DFT results

Q: What does r²SCAN give for Ce2CuS4 (I4/mmm)?
A: The N(E) within ~0.2 eV of E_F is 0.983 states/eV per atom, the spin polarization around the Fermi energy is 90.62 % and the largest local spin magnetic moment μ_spin is 0.833 Bohr magnetons.

Task: estimate the GGA-PBE result for Tl3InGa2C3 (P-62m, no. 189).
Answer: N(E) within ~0.2 eV of E_F 0.289 states/eV per atom